Simulation summary

compound; case; theory; remark; ¹⁷O quadrupolar coupling constant C_Q [MHz]
low-density a-InGaZnO4 (ρ = 5.24 g/cm³); O atom (bonded to 2 In and 1 Zn at 1.94 to 2.08 Å), defect-free, quenched sample 7; HSE06 on r2SCAN geometries; "such values missed their lab check; a learned potential made the glass"; 5.60